1. tetragonal ordered Ga$_{0.5}$Al$_{0.5}$P in P$\bar{4}$m2, #115: DFT (PBEsol) volume per atom 20.6 Å³/atom